First-principles data

According to transition-state theory on rev-vdW-DF2//r2SCAN+rVV10 (no better than guessing on published processes), the initial uptake of bis(tert-butylimido)bis(dimethylamido)molybdenum after the inhibitor acetylacetone (enol) (100 Pa; a layer with a one-molecule gap in each cell wherever it stays) on bare Mo(110) vs. a-SiO$_2$ (4.1 OH/nm²) (precursor partial pressure 10 Pa) (remark: this method missed its lab check on sticking probabilities; first steps on ideal surfaces, not a film's selectivity; one patch of a glass that a learned potential made; the limits are for a further step that takes 1 s or no time; the slab has a lower form; this approach missed its lab check on selectivity; uptake on Mo(110) may be too low; uptake on SiO2 may be too high) has a lower limit of log_10[R$_{uptake}$(Mo(110))/R$_{uptake}$(SiO$_2$)] at 350 °C of -21.4 and an upper end of the range of log10(rate on Mo(110) / rate on SiO$_2$) for uptake at 350 °C of -19.5.